First-principles data

a tetragonal HfN₃Ti₂(110) slab (space group I4/mmm, no. 139) (film thickness 6.5 Å) was studied in AM05, where its DOS within ~0.2 eV of E_F equals 0.354 states/eV per atom.

Within DFT (LDA), the (100) surface of RuPd2NiGe2 (space group P4/nmm) (7.3 Å film) is found to have a DOS within ~0.2 eV of E_F of 0.721 states/eV per atom.

hexagonal CNbPTa (space group P6̄m2, no. 187) was studied in DFT (LDA), where its DOS within ~0.2 eV of E_F equals 0.521 states/eV per atom and its average electron speed at the Fermi level equals 4.776 10⁵ m/s.

Within vdW-DF-C09, the (100) surface of TaWSi4 (space group Cmmm) (4.6 Å film) is found to have a DOS within ~0.2 eV of E_F of 0.805 states/eV per atom.

The (001) surface of TiVSi4 (space group P2/c) (8.7 Å film) was studied in DFT (LDA), where its DOS within ~0.2 eV of E_F equals 0.591 states/eV per atom.

A (100)-oriented film of InLu₂Pd₂ (~8 Å thick, indexed on the ordered crystal's axes) was studied in DFT (r2SCAN) (remark: doubtful), where its DOS within ~0.2 eV of E_F equals 0.586 states/eV per atom.

A (111) film of NiCu2 (about 13 Å thick, with Ta for the outermost Cu) was studied in RPBE, where its DOS within ~0.2 eV of E_F equals 0.834 states/eV per atom, its spin polarization around the Fermi energy equals 18.92 % and its largest local magnetic moment (spin contribution) equals 0.692 μ_B.

Within DFT (r2SCAN), an orthorhombic HfNTi(010) slab (space group Cmmm, no. 65) (film thickness 11.2 Å) is found to have a DOS within ~0.2 eV of E_F of 0.774 states/eV per atom.

A (10-10) film of NiCdSn2 (about 7 Å thick (on the ordered crystal's own axes), with Ga for the outermost Sn) was studied in DFT (PBE), where its DOS within ~0.2 eV of E_F equals 0.428 states/eV per atom.

A (101̄0)-oriented film of NNb (thickness ~10 Å, Hf replacing the outermost Nb atoms) was studied in DFT (r2SCAN), where its DOS within ~0.2 eV of E_F equals 0.311 states/eV per atom.

an orthorhombic ordered Ta₀.₂₅Nb₀.₇₅O₂(010) slab (space group Cmmm, no. 65) (film thickness 3.5 Å) was studied in DFT (PBE), where its DOS within ~0.2 eV of E_F equals 0.583 states/eV per atom.

orthorhombic Si₂TaTi (space group Cmmm, no. 65) was studied in DFT (LDA), where its DOS within ~0.2 eV of E_F equals 0.514 states/eV per atom.

rhombohedral AlAs₂Sc (space group R3̄m, no. 166) was studied in DFT (PBE), where its DOS within ~0.2 eV of E_F equals 0.193 states/eV per atom and its average electron speed at the Fermi level equals 4.766 10⁵ m/s.

Cu2Al3 (space group P-3m1) was studied in PBE+D3(BJ) (remark: doubtful: the k-mesh, or the interpolation on it, may be too coarse), where its DOS within ~0.2 eV of E_F equals 0.284 states/eV per atom.

Within DFT (PBE), a tetragonal ordered Sn₀.₅Si₀.₅(100) slab (space group I4̄m2, no. 119) (film thickness 16.1 Å) is found to have a DOS within ~0.2 eV of E_F of 0.423 states/eV per atom.

Within DFT (PBEsol), an orthorhombic InNi₂Sb(100) slab (space group Pmn2₁, no. 31) (film thickness 3.8 Å) is found to have a DOS within ~0.2 eV of E_F of 0.728 states/eV per atom.

A sheet of 3R-NbS2 (space group R3m) (5 layers) was studied in DFT (LDA), where its DOS within ~0.2 eV of E_F equals 0.857 states/eV per atom.

Within DFT (PBE), a FeB-type LaSi(010) slab (film thickness 6.0 Å) is found to have a DOS within ~0.2 eV of E_F of 1.093 states/eV per atom.

Within DFT (PBEsol), the (11-20) surface of ZrWC2 (space group P-6m2) (6.1 Å film) (remark: doubtful) is found to have a DOS within ~0.2 eV of E_F of 0.380 states/eV per atom.

Mo2GeSi3 (space group Amm2) was studied in DFT (r2SCAN) (remark: doubtful), where its DOS within ~0.2 eV of E_F equals 0.074 states/eV per atom.

a hexagonal HfN(101̄0) slab (space group P6₃/mmc, no. 194) (film thickness 10.8 Å) was studied in BLYP, where its DOS within ~0.2 eV of E_F equals 0.374 states/eV per atom.

a hexagonal CuNi(112̄0) slab (space group P6̄m2, no. 187) (film thickness 4.9 Å) was studied in DFT (PBEsol), where its DOS within ~0.2 eV of E_F equals 1.190 states/eV per atom, its spin polarization around the Fermi energy equals -55.42 % and its largest local magnetic moment (spin contribution) equals 0.430 μ_B.

Within DFT (PBE), a tetragonal GeNiPd(100) slab (space group P4/nmm, no. 129) (film thickness 7.3 Å) is found to have a DOS within ~0.2 eV of E_F of 0.483 states/eV per atom.

Within DFT (r2SCAN), the (001) surface of TiMo2 (space group Fmmm) (13.1 Å film) is found to have a DOS within ~0.2 eV of E_F of 0.969 states/eV per atom.